Simulation summary

Q: What does HSE06 give for the (100) facet of ordered Ge0.25Si0.75 [C2/m, No. 12] (18.9 Å film, hydrogen-capped)?
A: The computed energy band gap is 1.38 eV.